Task: estimate the MACE-MPA-0 (machine-learned potential) result for hexagonal ordered Si0.5Sn0.5 [P6_3mc, No. 186].
Answer: average volume per atom 27 Å3/atom

Q: What does SOGGA11 give for tetragonal MoZr2Mg [P4/mmm, No. 123] (remark: doubtful: it relaxed to a cell whose proportions differ from the given one's by over 8%)?
A: The ΔEf is 0.0 eV atom⁻¹.

Q: What does DFT-HSE06 give for orthorhombic Ga5Co2Sr [Immm, No. 71]?
A: The B0 is 64 GPa.

Task: estimate the DFT-r2SCAN result for tetragonal cesium tetrafluoromanganate(II) [I4/mmm, No. 139].
Answer: net spin moment 0.7 μB/atom

Q: What does r2SCAN+rVV10 give for trigonal W2SnSe4Te2 [P3m1, No. 156]?
A: The average volume per atom is 24 Å3/atom.

Measurements on unstrained YVO4 (I41/amd) find a band gap of 3.7 eV (host lattice of activated phosphor).
Q: What does RS-DDH give for scheelite-type yttrium orthovanadate ((100) in-plane biaxial strain of +1.2%)?
A: The computed direct band gap is 4.814 eV.

Task: estimate the WC result for tetragonal platinum monosulfide (+1.5% biaxial (001) strain at constant perpendicular cell length).
Answer: E_strain 6.529 meV/atom and mean biaxial stress (tension positive) 3.798 GPa

Q: What does rVV10 give for triclinic C4H12F4O2S2Sn2 [P-1, No. 2]?
A: The computed direct band gap is 3.976 eV.

Task: estimate the rVV10 result for monoclinic C10H4Bi2S2 [P2_1/c, No. 14] ((001) in-plane biaxial strain of +2%).
Answer: average volume per atom 15 Å3/atom

Task: estimate the SevenNet-l3i5 (machine-learned potential) result for YC [F-43m].
Answer: average volume per atom 20 Å3/atom

Task: estimate the DFT-HSE06 result for tetragonal Al6PtCo3Ru2 [P4/mmm, No. 123].
Answer: electronic DOS in a window of about ±0.4 eV centered on the Fermi energy 0.312 states/eV per atom, spin polarization near the Fermi level -11.66 % and maximum spin magnetic moment on a single atom 1.373 Bohr magnetons

Q: What does DFT-PBEsol give for triclinic ScSeO [P-1, No. 2] (remark: doubtful: the k-mesh, or the interpolation on it, may be too coarse)?
A: The Voigt–Reuss–Hill shear modulus is 33.37 GPa and the E_VRH is 77.19 GPa.

Task: estimate the DFT-r2SCAN result for orthorhombic ordered Ir2Si0.5Ge0.5 [Pmn2_1, No. 31] (lattice parameters set to Co4SiGe values).
Answer: B0 826 GPa

Q: What does DFT-r2SCAN give for trigonal Ga3Al3P2As4 [P3m1, No. 156]?
A: The ΔEf is -0.6 eV atom⁻¹.

Q: What does r2SCAN+D3(BJ) give for trigonal Al2MgGeO6 [P-3m1, No. 164]?
A: The electron effective mass is 0.45 mₑ.

Task: estimate the SG4 result for triclinic C12H4N2O2 [P-1, No. 2] (remark: doubtful: the gap is so narrow that the bands may be inverted).
Answer: electron effective mass 2.13 mₑ